First-principles data

HSE06 gives the Si_Hf–W_Hf complex in monoclinic hafnia [P21/c] (charge -2, spin 1, about C1 symmetry, nucleus: O with 1 Si at 1.67 Å, 1 Hf at 2.15 Å and 1 W at 2.15 Å, 2.15 Å from the atom with the most spin) (remark: may be spin-contaminated) a net p spin on the atom (in its PAW sphere) of -0.038 electrons.

HSE06 predicts that Be on Al's site next to interstitial H in wurtzite AlN [P63mc] (charge -1, spin 1/2, about Cs symmetry, nucleus: N with 1 Be at 1.86 Å, 3 Al at 1.87 to 1.91 Å and 1 H at 2.01 Å, 2.01 Å from the atom with the most spin, mean of 2 alike) (remark: this charge is never the stable one) has a net p spin on the atom (in its PAW sphere) of 0.059 electrons.

HSE06 gives the La_Al–Mg_Al complex in α-aluminum oxide (charge 0, spin 1/2, about C1 symmetry, nucleus: O with 3 Al at 1.86 to 1.97 Å, 1 O at 2.12 Å and 1 Mg at 2.27 Å, with the most spin) a net p spin on the atom (in its PAW sphere) of 0.415 electrons.

HSE06 gives the Ga_Hf–V_O complex in HfZrO4 (HZO) [Pc] (polar orthorhombic phase, Hf and Zr in alternate (001) planes, charge 0, spin 1/2, on the O site with 2 Hf and 1 Zr at a mean 2.11 Å, about C1 symmetry, nucleus: O with 1 Ga at 2.06 Å, 2 Zr at 2.14 to 2.28 Å and 1 Hf at 2.21 Å, 2.06 Å from the atom with the most spin) (remark: this charge is never the stable one) a net p spin on the atom (in its PAW sphere) of 0.030 electrons.

HSE06 predicts that In on Ga's site next to Li on Ga's site in β-Ga2O3 [C2/m] (charge -1, spin 1/2, on the Ga site with 4 O at a mean 1.84 Å and the Ga site with 6 O at a mean 2.00 Å, about C1 symmetry, nucleus: O with 1 Ga at 1.98 Å, 1 Li at 2.00 Å and 1 In at 2.17 Å, with the most spin) has a net p spin on the atom (in its PAW sphere) of 0.708 electrons.

HSE06 predicts that the Mg_Zr–N_O complex in monoclinic zirconium dioxide (charge 0, spin 1/2, on the O site with 3 Zr at a mean 2.09 Å, about C1 symmetry, nucleus: O with 1 N at 1.37 Å, 1 Mg at 2.16 Å and 1 Zr at 2.22 Å, 1.37 Å from the atom with the most spin) has a net p spin on the atom (in its PAW sphere) of 0.145 electrons.

HSE06 predicts that As on Ge's site next to Si on Ge's site in rutile GeO2 [P42/mnm] (charge 0, spin 1/2, about C2v symmetry, nucleus: O with 3 Ge at 1.88 to 1.90 Å, 4.34 Å from the atom with the most spin, mean of 2 alike) (remark: this charge is never the stable one) has a net p spin on the atom (in its PAW sphere) of 0.006 electrons.

HSE06 predicts that the N_O–Zn_Sn complex in rutile stannic oxide [P42/mnm] (charge 0, spin 1/2, about C1 symmetry, nucleus: O with 3 Sn at 2.05 to 2.08 Å, 2.8 Å from the atom with the most spin) has a net p spin on the atom (in its PAW sphere) of 0.021 electrons.